Simulation summary

Compound; Symmetry; System; Theory; Remark; Result
Mn2HfWO8; Cmmm, no. 65; (010) facet, 3.5 Å thick film; HSEsol; not the ground state; ionization potential (IP) 8.18 eV
Cu2GeTe3; Cm, no. 8; Pb_Ge center, sublattice concentration 1/5; r2SCAN; -; D(E) averaged from about 0.4 eV below to about 0.4 eV above EF 0.247 states/eV per atom
Ti5Si3; P63/mcm; Ag substituting for Si, 1 in 12; r2SCAN+SOC; -; D(E) averaged from about 0.4 eV below to about 0.4 eV above EF 0.702 states/eV per atom
Pd2AlS3; Cm; -; WC; doubtful: it includes the strain energy of another functional's geometry; formation energy from the elements -0.58 eV atom⁻¹
La3Al4Ge2; C2/m; Sn substituting for Ge, 1 in 6; r2SCAN; -; D(E) averaged from about 0.4 eV below to about 0.4 eV above EF 0.356 states/eV per atom
BaCaZnBi2; Cmc21; Ge substituting for Bi (8-fold site), 1 in 12; HSE06; -; ΔE_sub 1.05 eV
TaNb6; I4/mmm, no. 139; -; SevenNet-0 (machine-learned potential); -; "polycrystalline shear modulus in the Voigt-Reuss-Hill approximation 5.99 GPa; VRH Young's modulus 17.76 GPa; elastic tensor component C11 214.0 GPa; elastic tensor component C12 160.7 GPa; elastic tensor component C13 160.6 GPa; elastic tensor component C33 214.9 GPa"
CsRbAu2; Amm2; (010) surface, 12.3 Å film; r2SCAN; -; WF 2.34 eV